First-principles data

Task: estimate the HSE result for ZrPdAuSn (#216).
Answer: calculated band gap 0.00 eV

Q: What does SCAN+rVV10 give for WPtCu (P-6m2)?
A: The formation energy is -0.14 eV per atom.

Task: estimate the r²SCAN result for Zr2Ta2SiGe (#74) (+1% biaxial strain in the (001) plane).
Answer: calculated band gap 0.00 eV

Task: estimate the GGA-PBEsol result for La2ZrInO (#123) (remark: without LO-TO splitting).
Answer: highest zone-center phonon frequency 458 cm⁻¹

Q: What does HSE give for HgCd3SeTe3 (R3m)?
A: The calculated smallest direct gap is 0.501 eV and the hole mass (harmonic mean over directions) is 0.168 m_e.

Task: estimate the r2SCAN50 result for InGa5P4As2 (P3m1).
Answer: calculated smallest direct gap 3.716 eV

Q: What does HSE give for monoclinic NiP2 (C2/c) (+3% biaxial strain in the (010) plane) (remark: doubtful: the k-points may have missed a band edge, or a crossing of bands)?
A: The calculated band gap is 1.14 eV.
In experiments on unstrained NiP2 (monoclinic, C2/c), the band gap is 0.5 eV (polycrystal, thermal gap extrapolated to 0 K, resistivity vs temperature).

Q: What does SOGGA give for CdHfN2 (#166)?
A: The mean electron effective mass is 0.39 electron masses.

Q: What does LAK give for BaY2O4 (Fd-3m)?
A: The formation energy is -3.62 eV per atom.

Q: What does rev-vdW-DF2 give for AgC2N3 (Cmcm) (remark: doubtful)?
A: The hole mass (harmonic mean over directions) is 1.347 m_e.

Q: What does GGA-PBEsol give for IrRu3 (#47)?
A: The resistivity at 300 K is 7.5 μΩ cm.

Task: estimate the GGA-PBEsol result for antiperovskite Sr3SnO (#221) (+2.4% biaxial strain in the (001) plane).
Answer: volume 27.4 Å³ per atom

Task: estimate the vdW-DF3-opt1 result for Sr2ScAuO6 (#225).
Answer: bulk modulus 157 GPa

Task: estimate the PET-OMat-S (machine-learned potential) result for BaCaIrAgN (#74) (+0.5% biaxial strain in the (001) plane) (remark: without LO-TO splitting).
Answer: highest zone-center phonon frequency 791 cm⁻¹

Task: estimate the r²SCAN result for LaCuAlSi2 (#119).
Answer: resistivity from phonons at 300 K (in the basal plane) 39.07 μΩ cm, resistivity from phonons at 300 K (along c) 15.69 μΩ cm, electron-phonon coupling constant λ 0.523 and electrons' mean free path at 300 K 6.019 nm

Q: What does DFT-LDA give for AsSAt (P21/m)?
A: The lowest optical phonon at the zone centre (negative if imaginary) is 51.73 cm⁻¹.